harmonic transition-state theory on r2SCAN+rVV10//rev-vdW-DF2 gives CHC* + O* -> C2* + OH* on Ir (100) (remark: the same calculation in rev-vdW-DF2 missed its lab check on barriers) a log10 of the forward rate constant in s⁻¹ at 200 °C, per site at unit coverages of 1.2, a log10 of the forward rate constant in s⁻¹ at 300 °C, per site at unit coverages of 3.3, a log10 of the forward rate constant in s⁻¹ at 400 °C, per site at unit coverages of 4.8 and a log10 of the reverse rate coefficient in s⁻¹ per surface site at 300 °C, for unit coverages of the reacting species of 9.4.
harmonic transition-state theory on RPBE//rev-vdW-DF2 gives splitting of chemisorbed HCl into chlorine and hydrogen adatoms on Mo(321) pre-covered by chlorine at 7.2 atoms/nm² (1.11 nm² cell) (remark: the saddle has no imaginary mode on a rigid slab; the saddle is mainly another motion than the bond's breaking; the reactant is unbound in this method, so this means little) a log10 of the forward rate constant in s⁻¹ at 200 °C of 10.7, a log10 of the forward rate constant in s⁻¹ at 300 °C of 10.9 and a log10 of the forward rate constant in s⁻¹ at 400 °C of 11.1.
harmonic transition-state theory on r2SCAN+rVV10//rev-vdW-DF2 gives the reaction Rh(C2H4)2(acac)* → Rh(C2H4)(acac)* + C2H4* on Rh(111) precovered with 10.2 O per nm² (1.57 nm² cell, acac: acetylacetonate) (remark: the same calculation in rev-vdW-DF2 missed its lab check on clean surfaces' barriers; the energy of spin polarization is rev-vdW-DF2's; includes a transfer of charge that depends on the cell, and is probably overstated; the slab's lower magnetic state isn't used; may be too fast, as any rise to the separated fragments isn't counted) a log10 of the forward rate constant in s⁻¹ at 200 °C of 4.3, a log10 of the forward rate constant in s⁻¹ at 300 °C of 6.4 and a log10 of the forward rate constant in s⁻¹ at 400 °C of 7.9.
harmonic transition-state theory on r2SCAN+rVV10//rev-vdW-DF2 gives the Langmuir–Hinshelwood step NH₃* + O* → NH₂* + OH* on the (101̄5) surface of Ru precovered with 8.9 O per nm² (1.35 nm² cell) (remark: the same calculation in rev-vdW-DF2 missed its lab check on clean surfaces' barriers; the layer rearranges into a higher form than its reference, and a lower one may exist; the search may have missed a lower arrangement of the layer) a log10 of the forward rate constant in s⁻¹ at 200 °C, per site at unit coverages of 0.5, a log10 of the forward rate constant in s⁻¹ at 300 °C, per site at unit coverages of 2.7 and a log10 of the forward rate constant in s⁻¹ at 400 °C, per site at unit coverages of 4.2.